We ran HSE on Co on B's site in BN (F-43m) (charge 0, spin 1, about Cs symmetry, nucleus: B with 4 N at 1.55 to 1.58 Å, 2.58 Å from the atom with the most spin, mean of 2 alike) and found that its quadrupole coupling eQVzz/h of ¹¹B is -0.21 MHz, its field-gradient asymmetry η is 0.75 and its net spin on the atom (in its Voronoi cell) is 0.002 electrons.
We ran HSE on a B_{Al}-B_{Al} pair in aluminium nitride (AlN) (charge -1, spin 1/2, about C1 symmetry, nucleus: B with 3 N at 1.58 to 1.59 Å, part of the defect and with the most spin) (remark: this charge is never the stable one) and found that its quadrupole coupling eQVzz/h of ¹¹B is 0.20 MHz, its field-gradient asymmetry η is 0.47, its net spin on the atom (in its Voronoi cell) is 0.473 electrons, its net s spin on the atom (in its PAW sphere) is 0.029 electrons and its net p spin on the atom (in its PAW sphere) is 0.234 electrons.